Within DFT-LDA, trigonal chromium indium chloride Cr2InCl6 (11-20) (P-31m, no. 162) (9.3 Å film) is found to have a net spin moment of 0.8 μB per atom.

Nickel-site silver (AgNi) (site 3 of 3) in monoclinic platinum nickel silicide Pt6Ni5Si (C2/m, no. 12) (1 in 15) was studied in r2SCAN meta-GGA, where its a equals 3.895 angstrom, its unit-cell parameter b equals 11.70 angstrom, its lattice parameter c equals 7.051 angstrom and its average of the 12 shortest interatomic distances from the doping site equals 2.730 angstrom.

tetragonal Ba-In-Al compound Ba2In5Al3 (P-4m2, no. 115) was studied in r2SCAN+D3(BJ), where its near-Fermi-level density of states (DOS, window half-width ≈ 0.4 eV) equals 0.270 states/eV per atom.

Sulfur-site phosphorus (PS) (site 1 of 3) in trigonal W3NbS3Se5 (P3m1, no. 156) (1 in 9) was studied in rVV10, where its energy of substitution equals 1.7 eV.

Within r2SCAN+SOC, boron-site tellurium (TeB) in AlB2-type tantalum diboride (P6/mmm, no. 191) (1 in 16) is found to have a near-Fermi-level density of states (DOS, window half-width ≈ 0.4 eV) of 0.333 states/eV per atom.

rhombohedral Be4SeO7 (R3, no. 146) was studied in MS2 (remark: doubtful: it includes the strain energy of another functional's geometry), where its mixing energy relative to BeO2 and BeSe2 in the Pa-3 structure equals 107.2 meV per atom.

Within optB88-vdW, a neutral selenium-on-tin antisite (SeSn) (site 3 of 3) in trigonal Sn3HfS3Se5 (P3m1, no. 156) (36-atom cell, from the pure elements) (remark: doubtful: it includes the strain energy of another functional's geometry) is found to have a defect formation enthalpy ΔH_f of 1.6 eV.

Within OFR2, the (001) surface of Nb2MoGe6 (C222) (20.1 Å film) is found to have a vacuum work function of 4.1 eV.